Simulation summary

a Si dangling bond (backed by two O and one Si) with added CH3 near the interface of SiO2 on Si0.75Ge0.25(110) strained to Si (1.4 Å into the amorphous SiO2 from interface 1) was studied in r2SCAN (remark: one site in one model; this method missed its lab check), where its C-H bond length (charge state 0) equals 1.089 Å, its harmonic C-H stretch wavenumber (charge state 0) equals 3106 cm-1, its anharmonic C-H stretch wavenumber (charge state 0) equals 2990 cm-1, its harmonic C-D stretch wavenumber (charge state 0) equals 2280 cm-1 and its anharmonic C-D stretch wavenumber (charge state 0) equals 2218 cm-1.